Simulation summary

compound & space group & case & functional & result \\
\hline
V6SiC3 & P21/m & - & r²SCAN & a-axis lattice constant 8.694 angstrom; b 2.985 angstrom; lattice constant c 8.791 angstrom \\
Hf3Zr2C2N3 & I4mm & (110) surface, 4.6 Å film & PBEsol & γ_surf 1.9 J/m^2 \\